Calculated properties

## (100) cubic spinel ZnIn2O4 surface
DFT (r2SCAN) results
electron affinity at the semilocal level: 4.37 eV
semilocal ionisation potential IP = E_vac − EV: 6.29 eV

## (110) AgBiMo2O8 surface [C2/m]
r2SCAN+rVV10 results
electron affinity at the semilocal level: 4.33 eV
semilocal ionisation potential IP = E_vac − EV: 6.57 eV

## chalcopyrite CuGaTe2 [I-42d], (110) surface
r2SCAN+rVV10 results
electron affinity at the semilocal level: 3.78 eV
semilocal ionisation potential IP = E_vac − EV: 4.74 eV

## (010) ZnSb4(NH3)6S7 surface [P-1]
r2SCAN+rVV10 results
electron affinity at the semilocal level: 3.51 eV
semilocal ionisation potential IP = E_vac − EV: 5.56 eV